Simulation summary

HSE06 hybrid DFT gives interstitial H in the Si3N4/Si(001) interface region (2.1 Å into the Si from interface 1, bonded to 1 Si at charge +1, bonded to 1 Si at charge -1) (remark: one site in one model; its depth differs with its charge; this method missed its lab check; includes rebonding) a vertical transition level relative to the Si valence band maximum, q = 0 → +1 of 0.32 eV, a relaxation energy after the vertical transition from charge 0 to +1 of 0.33 eV and a total mass-weighted displacement, +1/0 of 7.4 amu^½ Å.